compound  symmetry  system  lab value  theory  remark  specific surface energy [J/m²]
BN  F-43m  (110) surface, 3.8 Å film  -  DFT-PBEsol  -  3.42
InGa  Pm-3m  (110) surface, 7.5 Å film  -  DFT (r2SCAN)  -  0.35
BaSrSi4  C2221  (110) surface, 6.7 Å film  -  DFT-PBE  -  0.80
(0 1 0)-oriented Ge2STe surface  Cm, No. 8  6.0 Å thick film  -  PET-OMAD-S (machine-learned potential)  -  0.47
(0 1 0)-oriented Mo2AsP surface  Pmc21, No. 26  12.8 Å thick film  -  DFT (LDA)  doubtful: it includes the strain energy of another functional's geometry  2.61
(11-20)-oriented BP surface  R-3m, No. 166  4.8 Å thick film  -  SevenNet-l3i5 (machine-learned potential)  -  1.69
(0 0 1)-oriented Al surface  Fm-3m, No. 225  4.0 Å thick film  Al (Fm-3m): mean surface energy = 0.98 J/m² (solid-vapor surface)  MS2  doubtful: it includes the strain energy of another functional's geometry  1.16
(0 1 0)-oriented BaGa2As2 surface  P21/c, No. 14  19.7 Å thick film  -  PET-MAD-S 1.6 (machine-learned potential)  -  0.77
(11-20)-oriented InAlPSb surface  R3m, No. 160  6.4 Å thick film  -  DFT-PBEsol  -  0.67
(1 0 0)-oriented TaW surface  Cmmm, No. 65  11.3 Å thick film  -  MACE-MPA-0 (machine-learned potential)  -  3.27
In5PAs4  I-4m2  (100) surface, 8.7 Å film  -  DFT-PBE  -  0.46
(0 1 0)-oriented TiIrSi surface  Pnma, No. 62  7.7 Å thick film  -  DFT (LDA)  doubtful: it includes the strain energy of another functional's geometry  3.09
(10-10)-oriented AgPd2AuSn2 surface  P-3m1, No. 164  4.0 Å thick film  -  DFT (LDA)  doubtful: it includes the strain energy of another functional's geometry  1.23
(0 1 0)-oriented HfTiN2 surface  C2/m, No. 12  7.7 Å thick film  -  PET-MAD-S 1.6 (machine-learned potential)  -  3.01
(1 1 0)-oriented B2 AgCd surface  -  7.0 Å thick film  -  DFT-PBEsol  -  0.86
(1 0 0)-oriented SrRu2As2 surface  I4/mmm, No. 139  6.3 Å thick film  -  DFT-PBEsol  -  1.55